First-principles data

| crystal | space group | functional | result |
|---|---|---|---|
| CuBSe2 | C2/m | r2SCAN | lattice constant a 10.08 Å; cell length b 7.284 Å; lattice constant c 4.069 Å |
| WIr3 | Pmmn | BEEF-vdW | calculated VBM–CBM gap 0.00 eV |